intermetallic MnAu₅ [P-62m] by PET-OMat-S (machine-learned potential) -> VRH shear modulus G 24.09 GPa, VRH-averaged elastic modulus E 67.94 GPa, stiffness matrix element C11 158.9 GPa, stiffness matrix element C12 116.2 GPa, stiffness matrix element C13 103.9 GPa, stiffness matrix element C33 171.8 GPa
In₂PbCl₆ (indium lead chloride) [R3] by PET-MAD-S 1.6 (machine-learned potential) -> VRH shear modulus G 3.74 GPa, VRH-averaged elastic modulus E 10.16 GPa, stiffness matrix element C11 14.51 GPa, stiffness matrix element C12 9.29 GPa, stiffness matrix element C13 10.09 GPa, stiffness matrix element C33 20.34 GPa
ordered MgHf₀.₅Zr₀.₅Au₂ [P4/mmm] by PET-MAD-S 1.6 (machine-learned potential) -> VRH shear modulus G 18.80 GPa, VRH-averaged elastic modulus E 52.60 GPa, stiffness matrix element C11 121.6 GPa, stiffness matrix element C12 63.34 GPa, stiffness matrix element C13 78.03 GPa, stiffness matrix element C33 99.57 GPa
ordered GdCoSi₀.₅Ge₂.₅ [Amm2] by MACE-MPA-0 (machine-learned potential) -> VRH shear modulus G 54.74 GPa, VRH-averaged elastic modulus E 142.0 GPa, highest Gamma-point phonon wavenumber of the calculated cell 366.6 cm^-1, mixing energy relative to GdCoSi₃ and GdCoGe₃ in the I4mm structure 13.71 meV/atom, Poisson's ratio (Voigt–Reuss–Hill average) 0.297, vL (polycrystal) 4.943 km s⁻¹
CrCo5 [P4/mmm] by MACE-MPA-0 (machine-learned potential) -> VRH shear modulus G 102.1 GPa, VRH-averaged elastic modulus E 263.8 GPa, stiffness matrix element C11 375.6 GPa, stiffness matrix element C12 94.78 GPa, stiffness matrix element C13 165.3 GPa, stiffness matrix element C33 296.8 GPa
HfPdSi (hafnium palladium silicide) [C2/m] by PET-OMAD-S (machine-learned potential) -> VRH shear modulus G 80.54 GPa, VRH-averaged elastic modulus E 208.2 GPa, ΔE (vs. Pnma phase) 90.51 meV/atom, Poisson's ratio (Voigt–Reuss–Hill average) 0.293, vL (polycrystal) 5.021 km s⁻¹, speed of sound (shear waves, polycrystal) 2.717 km s⁻¹
La4S2TeSeH4 [C2/m] by PET-OMat-S (machine-learned potential) -> VRH shear modulus G 42.52 GPa, VRH-averaged elastic modulus E 105.8 GPa, highest Gamma-point phonon wavenumber of the calculated cell 1064 cm^-1, mixing energy relative to La₂STeH₂ and La₂SSeH₂ in the P-3m1 structure 10.22 meV/atom, Poisson's ratio (Voigt–Reuss–Hill average) 0.244, vL (polycrystal) 4.634 km s⁻¹
chalcopyrite CdSnAs2 [I-42d] by DFT-PBEsol -> VRH shear modulus G 23.85 GPa, VRH-averaged elastic modulus E 62.51 GPa, stiffness matrix element C11 75.74 GPa, stiffness matrix element C12 44.86 GPa, stiffness matrix element C13 44.59 GPa, stiffness matrix element C33 74.62 GPa; vs observed: Young's modulus = 75.3 GPa
ordered RbGaSe₀.₅Te₁.₅ [C2] by SevenNet-l3i5 (machine-learned potential) -> VRH shear modulus G 6.79 GPa, VRH-averaged elastic modulus E 17.99 GPa, Poisson's ratio (Voigt–Reuss–Hill average) 0.325, vL (polycrystal) 2.479 km s⁻¹, speed of sound (shear waves, polycrystal) 1.262 km s⁻¹, θD from the mean sound velocity 125.7 K
BaNiSi2 [R3m] by SevenNet-0 (machine-learned potential) -> VRH shear modulus G 10.84 GPa, VRH-averaged elastic modulus E 30.89 GPa, stiffness matrix element C11 97.37 GPa, stiffness matrix element C12 84.36 GPa, stiffness matrix element C13 46.82 GPa, stiffness matrix element C33 81.30 GPa
ordered CuAlTe₀.₅Se₀.₅S [P1] by PET-MAD-S 1.6 (machine-learned potential) -> VRH shear modulus G 30.15 GPa, VRH-averaged elastic modulus E 78.88 GPa, highest Gamma-point phonon wavenumber of the calculated cell 413.7 cm^-1, mixing energy relative to Cu₂Al₂SeS₃ and Cu₂Al₂Te₃Se in the C2 structure 23.92 meV/atom, Poisson's ratio (Voigt–Reuss–Hill average) 0.308, vL (polycrystal) 4.952 km s⁻¹
BaMoO4 [Cmcm] by DFT (LDA) -> VRH shear modulus G 14.54 GPa, VRH-averaged elastic modulus E 39.52 GPa, Poisson's ratio (Voigt–Reuss–Hill average) 0.359, vL (polycrystal) 3.780 km s⁻¹, speed of sound (shear waves, polycrystal) 1.774 km s⁻¹
AuCu₆Ge (gold copper germanide) [P-6m2] by MACE-MPA-0 (machine-learned potential) -> VRH shear modulus G 37.25 GPa, VRH-averaged elastic modulus E 102.2 GPa, stiffness matrix element C11 188.8 GPa, stiffness matrix element C12 115.1 GPa, stiffness matrix element C13 96.28 GPa, stiffness matrix element C33 197.3 GPa
TiPt₅P (titanium platinum phosphide) [P4/mmm] by MACE-MPA-0 (machine-learned potential) -> VRH shear modulus G 63.00 GPa, VRH-averaged elastic modulus E 171.4 GPa, stiffness matrix element C11 284.5 GPa, stiffness matrix element C12 191.4 GPa, stiffness matrix element C13 146.5 GPa, stiffness matrix element C33 305.8 GPa
CsYSe₂ (cesium yttrium selenide) [R-3m] by PET-OMAD-S (machine-learned potential) -> VRH shear modulus G 23.51 GPa, VRH-averaged elastic modulus E 58.34 GPa, stiffness matrix element C11 65.47 GPa, stiffness matrix element C12 18.67 GPa, stiffness matrix element C13 24.08 GPa, stiffness matrix element C33 74.29 GPa
Sr3Ga3Ge2SbO14 [P321] by SevenNet-l3i5 (machine-learned potential) -> VRH shear modulus G 40.52 GPa, VRH-averaged elastic modulus E 106.2 GPa, stiffness matrix element C11 133.5 GPa, stiffness matrix element C12 64.94 GPa, stiffness matrix element C13 67.28 GPa, stiffness matrix element C33 180.5 GPa